DFT results

initially bare Mo(110), after adsorbing 3.6 S per nm², reaction 1/2 S2(g) → S(surface), 0.84 nm² cell by RPBE//r²SCAN+rVV10 (remark: r2SCAN+rVV10 missed its lab check) -> mean ΔE$_{rxn}$ from zero up to this coverage -3.41 eV, average ΔE of reaction over the coverage range from 1.2 per nm² to the present coverage -3.47 eV
RhAl (rhodium aluminide) [Pm$\bar{3}$m], Si$_{\mathrm{Rh}}$ by RPBE + defect scattering theory (remark: not checked against measurements) -> Δρ$_0$/c in the dilute limit 37.7 μΩ cm per at.%
the reaction CCHC(C)O* → CCHCO* + C* on Ru(10-15) by rev-vdW-DF2 (remark: this method missed its lab check) -> forward barrier E$_a$,fwd, referenced to the adsorbed reactant 1.28 eV
beta-silicon carbide, Pt$_{\mathrm{C}}$, q = +1, S = 1/2, n$_{def}$ = 1 × 10²⁰ cm⁻³, no scattering by free electrons or holes by HSE06 (partly with r²SCAN force constants) + T-matrix and Boltzmann transport (remark: the same calculation in r2SCAN missed its lab check on dopants that give free carriers; the defect's scattering is probably a little low; leaves out scattering by the defect's spin or reorientation; from a small supercell, whose images affect the defect strongly) -> loss of lattice thermal conductivity (LTC) at 300 K 71 %, defect-induced thermal resistivity at 300 K 4.6 m K/kW